amorphous 1:4:1 indium-gallium-zinc oxide, O atom (bonded to 1 Ga and 2 Zn; 2.76 Å from the defect) at an O vacancy holding two H (charge +2; as one H on metal and a hydroxyl; the missing O was bonded to 3 Ga; nearest metals Ga at 1.5 Å, Zn at 2.9 Å, Ga at 3.0 Å, Ga at 3.0 Å and Ga at 3.0 Å); DFT-r2SCAN (remark: not checked against measurements; a learned potential made the glass; includes a lasting rearrangement of the glass; without the cell's charged background, about 0.2 eV higher per unit of positive charge; with the core hole its sign may differ); initial-state O 1s binding-energy shift (relative to its element's mean in the defect-free film) 0.14 eV; initial-state O 1s binding-energy shift (relative to the same atom without the defect) 0.45 eV
amorphous In-Ga oxide (In:Ga = 2:1), O atom (neighbours In at 2.07 Å (which has 5 O), In at 2.07 Å (5 O), In at 2.09 Å (6 O)), defect-free, quenched sample 6; DFT-r2SCAN (remark: not checked against measurements; a learned potential made the glass); initial-state O 1s binding-energy shift (relative to its element's mean in the defect-free film) -0.44 eV
amorphous InGaZnO4, O atom (bonded to 3 In and 1 Zn; 3.88 Å from the defect) at an O vacancy holding one H (charge -1; as H on metal; the missing O was bonded to 2 In and 2 Zn; nearest metals Zn at 1.8 Å, Zn at 2.0 Å, In at 2.1 Å, In at 2.6 Å and Zn at 3.8 Å); DFT-r2SCAN (remark: not checked against measurements; a learned potential made the glass; it may ionize in a larger cell; metals trap two of the electrons, and in HSE06 such forms are almost never as stable as charge +1; without the cell's charged background, about 0.2 eV higher per unit of positive charge; with the core hole its sign may differ); initial-state O 1s binding-energy shift (relative to its element's mean in the defect-free film) 0.08 eV; initial-state O 1s binding-energy shift (relative to the same atom without the defect) -0.03 eV
a-GaZnO (Ga:Zn = 1:5), O atom (bonded to 1 Ga and 3 Zn; 3.74 Å from the defect) at an O vacancy holding two H (charge 0; as two H on metals; the missing O was bonded to 1 Ga and 3 Zn; nearest metals Ga at 1.8 Å, Zn at 2.0 Å, Zn at 2.7 Å, Zn at 2.8 Å and Zn at 3.1 Å); DFT-r2SCAN (remark: not checked against measurements; a learned potential made the glass; with the core hole its sign may differ); initial-state O 1s binding-energy shift (relative to its element's mean in the defect-free film) -0.01 eV; initial-state O 1s binding-energy shift (relative to the same atom without the defect) -0.06 eV
a-InGaO (In:Ga = 1:5), O atom (bonded to 2 Ga; to 1 In and 2 Ga without the defect; 3.09 Å from the defect) at an O vacancy holding one H (charge +1; as H on metal; the missing O was bonded to 1 In and 2 Ga; nearest metals Ga at 1.6 Å, In at 2.3 Å, Ga at 2.7 Å, Ga at 2.9 Å and Ga at 3.2 Å); DFT-r2SCAN (remark: not checked against measurements; a learned potential made the glass; includes a lasting rearrangement of the glass; without the cell's charged background, about 0.2 eV higher per unit of positive charge; with the core hole its sign may differ); initial-state O 1s binding-energy shift (relative to its element's mean in the defect-free film) -0.92 eV; initial-state O 1s binding-energy shift (relative to the same atom without the defect) -0.89 eV
a-InGaO (In:Ga = 1:2), O atom (bonded to 2 In and 1 Ga; 3.34 Å from the defect) at an O vacancy (charge +2; the missing O was bonded to 3 Ga; nearest metals Ga at 1.9 Å, Ga at 2.2 Å, Ga at 2.6 Å, In at 2.8 Å and Ga at 3.1 Å); DFT-r2SCAN (remark: not checked against measurements; a learned potential made the glass; includes a lasting rearrangement of the glass; without the cell's charged background, about 0.2 eV higher per unit of positive charge; with the core hole its sign may differ); initial-state O 1s binding-energy shift (relative to its element's mean in the defect-free film) -0.09 eV; initial-state O 1s binding-energy shift (relative to the same atom without the defect) -0.32 eV
amorphous 10:1:1 indium-gallium-zinc oxide, O atom (bonded to 3 In and 1 Zn; 3.27 Å from the defect) at interstitial H (charge +1; as a hydroxyl; nearest metals Zn at 2.5 Å, In at 2.8 Å, In at 2.9 Å, In at 2.9 Å and In at 3.0 Å); DFT-r2SCAN (remark: not checked against measurements; a learned potential made the glass; without the cell's charged background, about 0.2 eV higher per unit of positive charge; with the core hole its sign may differ); initial-state O 1s binding-energy shift (relative to its element's mean in the defect-free film) 0.15 eV; initial-state O 1s binding-energy shift (relative to the same atom without the defect) -0.11 eV
amorphous In-Ga-Zn oxide (In:Ga:Zn = 4:1:1), O atom (bonded to 3 In; to 4 In without the defect; 2.81 Å from the defect) at interstitial H (charge -1; as a hydroxyl; nearest metals Ga at 2.4 Å, In at 2.7 Å, In at 2.7 Å, In at 2.9 Å and In at 3.1 Å); DFT-r2SCAN (remark: not checked against measurements; a learned potential made the glass; metals trap two of the electrons, and in HSE06 such forms are almost never as stable as charge +1; includes a lasting rearrangement of the glass; without the cell's charged background, about 0.2 eV higher per unit of positive charge; with the core hole its sign may differ); initial-state O 1s binding-energy shift (relative to its element's mean in the defect-free film) -0.09 eV; initial-state O 1s binding-energy shift (relative to the same atom without the defect) -0.50 eV
amorphous 3:2:1 indium-gallium-zinc oxide, O atom (bonded to 1 In, 1 Ga and 2 Zn; to 1 Ga and 2 Zn without the defect; 3.76 Å from the defect) at an O vacancy holding one H (charge -1; as H on metal; the missing O was bonded to 1 In, 1 Ga and 2 Zn; nearest metals Ga at 1.8 Å, Zn at 1.8 Å, In at 2.4 Å, Zn at 2.4 Å and Ga at 2.6 Å); DFT-r2SCAN (remark: not checked against measurements; a learned potential made the glass; it may ionize in a larger cell; metals trap two of the electrons, and in HSE06 such forms are almost never as stable as charge +1; without the cell's charged background, about 0.2 eV higher per unit of positive charge; with the core hole its sign may differ); initial-state O 1s binding-energy shift (relative to its element's mean in the defect-free film) 0.07 eV; initial-state O 1s binding-energy shift (relative to the same atom without the defect) 0.05 eV
amorphous In2O3 (a-In2O3), O atom (bonded to 4 In; 3.87 Å from the defect) at interstitial H (charge +1; as a hydroxyl; nearest metals In at 2.4 Å, In at 2.7 Å, In at 2.7 Å, In at 2.8 Å and In at 2.8 Å); DFT-r2SCAN (remark: not checked against measurements; a learned potential made the glass; without the cell's charged background, about 0.2 eV higher per unit of positive charge; with the core hole its sign may differ); initial-state O 1s binding-energy shift (relative to its element's mean in the defect-free film) -0.41 eV; initial-state O 1s binding-energy shift (relative to the same atom without the defect) 0.27 eV
amorphous 2:3:1 indium-gallium-zinc oxide, O atom (bonded to 3 In and 1 Ga; 2.51 Å from the defect) at an O vacancy holding two H (charge +2; as one H on metal and a hydroxyl; the missing O was bonded to 1 In and 2 Ga; nearest metals Ga at 1.9 Å, In at 2.1 Å, Ga at 2.5 Å, In at 3.1 Å and Ga at 3.5 Å); DFT-r2SCAN (remark: not checked against measurements; a learned potential made the glass; without the cell's charged background, about 0.2 eV higher per unit of positive charge; with the core hole its sign may differ); initial-state O 1s binding-energy shift (relative to its element's mean in the defect-free film) 0.70 eV; initial-state O 1s binding-energy shift (relative to the same atom without the defect) 0.65 eV
a-GaZnO (Ga:Zn = 2:1), O atom (bonded to 3 Ga; 3.64 Å from the defect) (the lower in shift of 2 such) at interstitial H (charge +1; as a hydroxyl; nearest metals Ga at 2.3 Å, Ga at 2.4 Å, Ga at 2.6 Å, Ga at 3.3 Å and Ga at 3.3 Å); DFT-r2SCAN (remark: not checked against measurements; a learned potential made the glass; without the cell's charged background, about 0.2 eV higher per unit of positive charge; with the core hole its sign may differ); initial-state O 1s binding-energy shift (relative to its element's mean in the defect-free film) 0.05 eV; initial-state O 1s binding-energy shift (relative to the same atom without the defect) -0.06 eV
a-InZnO (In:Zn = 1:2), O atom (bonded to 1 In and 3 Zn; 3.86 Å from the defect) at interstitial H (charge -1; as H on metal; nearest metals Zn at 1.7 Å, In at 2.0 Å, Zn at 2.7 Å, In at 2.8 Å and Zn at 2.9 Å); DFT-r2SCAN (remark: not checked against measurements; a learned potential made the glass; usually not the lowest form at this charge; includes a lasting rearrangement of the glass; without the cell's charged background, about 0.2 eV higher per unit of positive charge; with the core hole its sign may differ); initial-state O 1s binding-energy shift (relative to its element's mean in the defect-free film) 0.08 eV; initial-state O 1s binding-energy shift (relative to the same atom without the defect) -0.17 eV
a-GaZnO (Ga:Zn = 1:2), O atom (neighbours Ga at 1.85 Å (which has 4 O), Ga at 1.92 Å (4 O), Ga at 2.00 Å (4 O); 2.51 Å from the defect) at interstitial H (charge -1; as H on metal; nearest metals Zn at 1.7 Å, Ga at 1.8 Å, Ga at 2.7 Å, Zn at 2.8 Å and Zn at 3.0 Å); DFT-r2SCAN (remark: not checked against measurements; a learned potential made the glass; usually not the lowest form at this charge; includes a lasting rearrangement of the glass; without the cell's charged background, about 0.2 eV higher per unit of positive charge; with the core hole its sign may differ); initial-state O 1s binding-energy shift (relative to its element's mean in the defect-free film) 0.53 eV; initial-state O 1s binding-energy shift (relative to the same atom without the defect) -0.27 eV
amorphous 1:1:2 indium-gallium-zinc oxide, O atom (bonded to 2 In and 1 Ga; 3.67 Å from the defect) at interstitial H (charge -1; as a hydroxyl; nearest metals Zn at 2.5 Å, Zn at 2.5 Å, Zn at 2.7 Å, Ga at 2.8 Å and In at 3.1 Å); DFT-r2SCAN (remark: not checked against measurements; a learned potential made the glass; it may ionize in a larger cell; metals trap two of the electrons, and in HSE06 such forms are almost never as stable as charge +1; includes a lasting rearrangement of the glass; without the cell's charged background, about 0.2 eV higher per unit of positive charge; with the core hole its sign may differ); initial-state O 1s binding-energy shift (relative to its element's mean in the defect-free film) 0.02 eV; initial-state O 1s binding-energy shift (relative to the same atom without the defect) 0.01 eV
amorphous 1:2:1 indium-gallium-zinc oxide, O atom (bonded to 1 Ga and 2 Zn; 3.65 Å from the defect) at an O vacancy holding one H (charge +1; as H on metal; the missing O was bonded to 1 In, 1 Ga and 1 Zn; nearest metals Ga at 1.8 Å, Zn at 2.3 Å, In at 2.6 Å, Ga at 3.2 Å and Zn at 3.3 Å); DFT-r2SCAN (remark: not checked against measurements; a learned potential made the glass; without the cell's charged background, about 0.2 eV higher per unit of positive charge; with the core hole its sign may differ); initial-state O 1s binding-energy shift (relative to its element's mean in the defect-free film) -0.55 eV; initial-state O 1s binding-energy shift (relative to the same atom without the defect) -0.06 eV